[DFT (r2SCAN)] V_O + N near the interface of a-HfO2 on a-In2O3, 1.3 Å into the amorphous In2O3 from interface 1 (remark: one site in one model; shallow levels aren't counted; includes a wider rearrangement of the stack): equilibrium charge state over the entire bandgap of amorphous In2O3 = 4 e